r²SCAN run on amorphous InGaZnO4 of low density (5.53 g/cm³), In atom (bonded to 4 O and 1 H; to 5 O without the defect; 2.13 Å from the defect) at an O vacancy holding two H (charge +2; as one H on metal and a hydroxyl; the missing O was bonded to 2 In and 2 Zn; nearest metals In at 1.9 Å, In at 2.1 Å, Zn at 2.4 Å, Zn at 3.1 Å and Ga at 3.6 Å) (remark: such values missed their lab check, which had only other elements; a learned potential made the glass) finished: ¹¹⁵In quadrupolar coupling constant C_Q = -211 MHz, ηQ = 0.83
GGA-PBEsol run on polar o-ZrO2 with 18.8% of the cations replaced by Sn, stress-free, one Zr26Sn6O64 SQS, monodomain, 1 = long axis, 3 = polarization direction with fluorite as the nonpolar reference (remark: not checked against measurements) finished: effective thin-film piezoelectric constant d33,f, clamped in plane, along c = -8.14 pm/V
rev-vdW-DF2 run on AlH3(N(CH3)3) adsorbed on Al-terminated RuAl(100) precovered with 16.7 O per nm², in-plane cell area 1.07 nm² (remark: this method missed its lab check on clean surfaces; the surface itself rearranges; the layer rearranges into a lower form than its reference; an adsorbed state may be short-lived; it may split as it lands; the layer has a lower arrangement that the search missed) finished: surface binding energy of the adsorbate, Eb (negative if bound) = -0.34 eV
r²SCAN run on O at the Σ13 (510)[001] STGB in bcc Mo, solute concentration at the boundary of 1 atom/0.76 nm² (remark: not checked against measurements) finished: E_seg^FS of an interstitial solute from bulk Mo, solute kept at its as-cleaved position (negative = bound) = -3.72 eV
HSE run on 4H-SiC, O_C-O_i complex, 4H polytype, charge +1, spin 1/2, on the hexagonal site of C, about Cs symmetry, nucleus: C with 4 Si at 1.87 to 1.89 Å, 1.89 Å from the atom with the most spin (remark: this charge is never the stable one) finished: ¹³C Fermi contact term a = 35.4 MHz, dipolar ¹³C hyperfine coupling constant T (A∥ = a_iso + 2T) = 5.51 MHz, net spin within the atom's Voronoi cell = 0.068 electrons, spin-up minus spin-down s occupation in the atom's PAW sphere = 0.005 electrons, net p-electron spin within the atom's projector augmented-wave sphere = 0.023 electrons
ωB97M-V/SMD//B3LYP-D4 run on the first intermediate in the aqueous cleavage of the Ge-O bond of Ge(OGeH3)(OH)2-OGeH3 (a cluster model of GeO2) by water, 3 further explicit waters, in pure water, associative path; at this point: adduct finished: Wiberg bond index of the Ge–O bond to the leaving group = 0.68, intrinsic atomic orbital (IAO) charge on the Ge center = 1.72 e, IAO atomic charge on the departing O atom = -0.96 e
transition-state theory on optB88-vdW//r2SCAN+rVV10 run on bare Cu(111) surface, reaction [C4H9S]* + TaCl5 → Cl* + [C4H9S]TaCl4 at a full inhibitor layer of butanethiol (bound by BuSH → C4H9S* + ½ H2; 6.1 per nm²), at a gas pressure of 10 Pa, in a 1.48 nm² simulation cell (remark: not checked against measurements; from a constrained structure, not a true saddle; the final products' energy is unknown; the top may be a constrained point on the way into the layer; with estimated vibrations) finished: common logarithm of the net per-site reaction rate in s⁻¹ at 250 °C, competition from other reactions ignored = -39.8, common logarithm of the net per-site reaction rate in s⁻¹ at 400 °C, competition from other reactions ignored = -30.9, common logarithm of the net per-site reaction rate in s⁻¹ at 550 °C, competition from other reactions ignored = -25.3
r2SCAN+rVV10 run on unsupported 6-cation-layer (100) slab cleaved from ferroelectric o-ZrO2 (Pca21), polar along c, each face carrying 2 NH3 per 26 Å² surface cell (remark: not checked against measurements) finished: cation Bader charge averaged over cation layer 1 on both sides (layer 1 = outermost) = 2.63 e, cation Bader charge averaged over cation layer 2 on both sides (layer 1 = outermost) = 2.67 e, cation Bader charge averaged over cation layer 3 on both sides (layer 1 = outermost) = 2.68 e
r2SCAN-D4//PBE0-D3(BJ) run on gas-phase reaction SnH3(NEt2) → SnH2(NEt2) + H finished: bond-breaking enthalpy at 298 K = 277.1 kJ/mol
r²SCAN run on amorphous In-Zn-O with In:Zn = 1:3, O atom (bonded to 3 In and 1 Zn; 2.93 Å from the defect) at an O vacancy holding one H (charge +1; as H on metal; the missing O was bonded to 2 In and 2 Zn; nearest metals In at 2.1 Å, Zn at 2.2 Å, In at 2.5 Å, Zn at 2.7 Å and Zn at 2.7 Å) (remark: such values missed their lab check; a learned potential made the glass) finished: nuclear quadrupole coupling constant C_Q of ¹⁷O = 3.84 MHz, ηQ = 0.57
rev-vdW-DF2 run on adsorbate-free Si(001)-(2x1), band of the symmetric C-H stretch of CH3 bonded to Si (one mode per cell) at the reacting site after the step SiH3CH3(g) → SiH2CH3* + H* (at the two atoms of one dimer (bare Si and bare Si)), in-plane cell area of 2.4 nm² (remark: the product may have lower forms) finished: mean length of the bonds involved in the stretch = 1.102 Å
rev-vdW-DF2 run on reaction CHNH* → CH* + NH* on Mo/Si-terminated tetragonal MoSi2(110) (remark: this method missed its lab check) finished: activation energy from the adsorbed reactant = 1.18 eV